Computed values

1. trigonal MnNi3Ga2(10-10) surface in P-3m1, 3.5 Å thick: HSE06 electronic density of states near the Fermi level (within about 0.2 eV) 0.412 states/eV per atom, spin polarization P close to the Fermi level -48.37 %, highest spin magnetic moment among all atomic sites 4.176 μ_B
2. tetragonal SrZn2AlSi(100) surface in I4mm, 10.6 Å thick: r2SCAN+D3(BJ) electronic density of states near the Fermi level (within about 0.2 eV) 0.281 states/eV per atom
3. trigonal Nb2W3Mo4 in P-3m1: r2SCAN electronic density of states near the Fermi level (within about 0.2 eV) 0.437 states/eV per atom
4. hexagonal Zr4ZnInC2(11-20) surface in P-6m2, 8.3 Å thick: r2SCAN electronic density of states near the Fermi level (within about 0.2 eV) 0.656 states/eV per atom
5. monoclinic CaZn3Ge2(110) surface in C2/m, 7.8 Å thick: r2SCAN-L electronic density of states near the Fermi level (within about 0.2 eV) 0.214 states/eV per atom
6. Ta4Au, (001) film, ~11 Å slab cut parallel to {110} of the cubic parent structure, with Nb occupying the outermost Ta sites: r2SCAN electronic density of states near the Fermi level (within about 0.2 eV) 0.770 states/eV per atom
7. TiMn2Al in Fm-3m, (110) surface, 10.4 Å film: PBEsol (remark: doubtful) electronic density of states near the Fermi level (within about 0.2 eV) 0.944 states/eV per atom, spin polarization P close to the Fermi level -39.12 %, highest spin magnetic moment among all atomic sites 2.507 μ_B
8. hexagonal La2Ni3Ge in P-6m2: HSE06 electronic density of states near the Fermi level (within about 0.2 eV) 0.427 states/eV per atom
9. orthorhombic CaMg2Cu2(010) surface in Cmc21, 9.0 Å thick: PBEsol (remark: doubtful) electronic density of states near the Fermi level (within about 0.2 eV) 0.540 states/eV per atom
10. tetragonal Zn2In3(100) surface in P4/mbm, 10.8 Å thick: HISS (remark: doubtful) electronic density of states near the Fermi level (within about 0.2 eV) 0.397 states/eV per atom
11. rhombohedral CoPtNi3(11-20) surface in R3m, 6.4 Å thick: LDA electronic density of states near the Fermi level (within about 0.2 eV) 1.569 states/eV per atom, spin polarization P close to the Fermi level -67.41 %, highest spin magnetic moment among all atomic sites 1.912 μ_B
12. tetragonal YCuBC in P4/nmm: LDA electronic density of states near the Fermi level (within about 0.2 eV) 0.273 states/eV per atom, G_VRH 91.61 GPa, isotropic Young's modulus in the Voigt–Reuss–Hill (VRH) scheme 230.8 GPa, elastic modulus C11 276.9 GPa, elastic modulus C12 116.8 GPa, elastic modulus C13 93.28 GPa
13. Ca5Ag4Zn, (101) film, ~7 Å slab cut parallel to {510} of the cubic parent structure, with Au occupying the outermost Ag sites: r2SCAN electronic density of states near the Fermi level (within about 0.2 eV) 0.595 states/eV per atom
14. hexagonal Ag3Zn3Al(0001) surface in P63/m, 4.4 Å thick: r2SCAN (remark: doubtful) electronic density of states near the Fermi level (within about 0.2 eV) 0.516 states/eV per atom
15. tetragonal VHfTaC3(100) surface in I4mm, 7.8 Å thick: HSE06 electronic density of states near the Fermi level (within about 0.2 eV) 0.254 states/eV per atom
16. cubic Ti3Ir(110) surface in Fm-3m, 8.8 Å thick: rMS-RPBEl electronic density of states near the Fermi level (within about 0.2 eV) 1.529 states/eV per atom
17. Sr3Co2O4Cl2, (101) film, approximately 8 Å thick: GAM electronic density of states near the Fermi level (within about 0.2 eV) 0.366 states/eV per atom, spin polarization P close to the Fermi level -84.51 %, highest spin magnetic moment among all atomic sites 2.293 μ_B
18. CoPt4Cu5 in P-1, (001) surface, 11.3 Å film: PBEsol electronic density of states near the Fermi level (within about 0.2 eV) 0.916 states/eV per atom, spin polarization P close to the Fermi level -46.10 %, highest spin magnetic moment among all atomic sites 1.923 μ_B
19. PdAu4In, (100) film, approximately 9 Å thick, indexed in the ordered unit cell, with Cu on the outermost Au sites: MGGAC (remark: doubtful) electronic density of states near the Fermi level (within about 0.2 eV) 0.462 states/eV per atom
20. rhombohedral Ag7Cu2 in R-3: r2SCAN+rVV10 electronic density of states near the Fermi level (within about 0.2 eV) 0.256 states/eV per atom
21. tetragonal CrAu8 in I4/mmm: r2SCAN+rVV10 electronic density of states near the Fermi level (within about 0.2 eV) 0.300 states/eV per atom, spin polarization P close to the Fermi level -11.10 %, highest spin magnetic moment among all atomic sites 3.974 μ_B
22. YPd2Au8, (100) film, thickness t ≈ 7 Å (ordered-cell indices): HSE06 (remark: doubtful) electronic density of states near the Fermi level (within about 0.2 eV) 0.302 states/eV per atom
23. tetragonal RhCo2Al3(110) surface in P4/mmm, 6.1 Å thick: r2SCAN electronic density of states near the Fermi level (within about 0.2 eV) 0.348 states/eV per atom, spin polarization P close to the Fermi level -17.38 %
24. monoclinic chromium tetraphosphide(001) surface in C2/c, 10.6 Å thick: vdW-DF2 electronic density of states near the Fermi level (within about 0.2 eV) 0.346 states/eV per atom, spin polarization P close to the Fermi level 11.22 %, highest spin magnetic moment among all atomic sites 1.307 μ_B
25. η-AuSn4 in Ccce, (010) surface, 17.6 Å film: HSEsol (remark: doubtful) electronic density of states near the Fermi level (within about 0.2 eV) 0.454 states/eV per atom
26. Co3Al2B2 in Cmmm, (100) surface, 4.4 Å film: PBEsol electronic density of states near the Fermi level (within about 0.2 eV) 0.924 states/eV per atom, spin polarization P close to the Fermi level -21.40 %, highest spin magnetic moment among all atomic sites 1.166 μ_B
27. cubic Sc2CoGa(110) surface in Fm-3m, 6.8 Å thick: PBEsol (remark: not the ground state) electronic density of states near the Fermi level (within about 0.2 eV) 0.915 states/eV per atom, spin polarization P close to the Fermi level 10.00 %, highest spin magnetic moment among all atomic sites 0.934 μ_B
28. tetragonal NiAg2Al4(100) surface in I4mm, 4.3 Å thick: r2SCAN electronic density of states near the Fermi level (within about 0.2 eV) 0.444 states/eV per atom
29. hexagonal LaNiIn in P-62m: r2SCAN electronic density of states near the Fermi level (within about 0.2 eV) 0.821 states/eV per atom
30. monoclinic MoVSeTe3 in C2/m, sheet, 3 monolayers: LDA electronic density of states near the Fermi level (within about 0.2 eV) 0.734 states/eV per atom
31. Mg4IrCu2 in R-3m, (0001) surface, 21.1 Å film: r2SCAN+SOC electronic density of states near the Fermi level (within about 0.2 eV) 0.484 states/eV per atom
32. tetragonal CaPt2AlSi(100) surface in P4/nmm, 16.5 Å thick: HSE06 electronic density of states near the Fermi level (within about 0.2 eV) 0.408 states/eV per atom